DFT results

r2SCAN predicts that AlInP2 (space group P-4m2) has an E$_{mix}$ (ref. InP and AlP, both F-43m) of 13.45 meV per atom.